First-principles data

Cs$_{3}$Te$_{22}$ [No. 87] was studied in r²SCAN+rVV10, where its average QTAIM charge of Cs equals 0.79 e and its average QTAIM charge of Te equals -0.11 e. AgSc$_{6}$S$_{4}$ [No. 63] was studied in r2SCAN meta-GGA, where its average QTAIM charge of Ag equals -2.23 e, its average QTAIM charge of Sc equals 1.48 e and its average QTAIM charge of S equals -1.66 e. Ba2UTe4 [No. 55] was studied in r²SCAN+rVV10, where its average QTAIM charge of Ba equals 1.40 e, its average QTAIM charge of U equals 1.82 e and its average QTAIM charge of Te equals -1.16 e. Within r²SCAN+rVV10, RbNa$_{2}$BS$_{3}$ [No. 59] is found to have an average QTAIM charge of Rb of 0.84 e, an average QTAIM charge of Na of 0.85 e, an average QTAIM charge of B of 1.74 e and an average QTAIM charge of S of -1.43 e.